Calculated properties

| Compound | Case | Method | Remark | Bulk-based EA of the positively polarized surface [eV] | Electron affinity from the bulk CBM at the negative polar surface [eV] |
|---|---|---|---|---|---|
| substrate-free Hf0.5Zr0.5O2 film with a thickness of 6 cation layers, cut parallel to the (001) plane of the polar Pca21 crystal | polar axis along c, alternating Hf and Zr planes, 1 H2O adsorbed on each surface and 1 H⁺ transferred from the positive to the negative surface per 26 Å² cell | HSE06 on r2SCAN+rVV10 geometries | not checked against measurements; sensitive to the arrangement of H; the k-mesh can miss a band edge | 1.86 | 0.74 |
| substrate-free HfO2 film with a thickness of 6 cation layers, cut parallel to the (011) plane of the polar Pca21 crystal | polar c axis, 37 Å² surface cell with 3 H2O adsorbed per face and 1 H⁺ moved from the P+ face to the P− face | HSE06 on r2SCAN+rVV10 geometries | not checked against measurements; some molecules are loosely bound and turn easily; sensitive to the arrangement of H; the k-mesh can miss a band edge | 1.11 | 1.25 |